crystal  space group  case  theory  distance between the In-P neighbours that the load stretches most (at 0% tensile strain) [Å]  distance between the In-P neighbours that the load stretches most (at 1% tensile strain) [Å]  distance between the In-P neighbours that the load stretches most (at 2.5% tensile strain) [Å]  distance between the In-P neighbours that the load stretches most (at 5% tensile strain) [Å]  distance between the In-P neighbours that the load stretches most (at 7.5% tensile strain) [Å]  distance between the In-P neighbours that the load stretches most (at 10% tensile strain) [Å]
InP  F-43m  relaxed [100] tensile loading at a fixed hydrostatic pressure of 8 GPa, with the pressurized crystal as the stress and strain reference  r2SCAN meta-GGA  2.478  2.479  2.482  2.488  2.495  2.504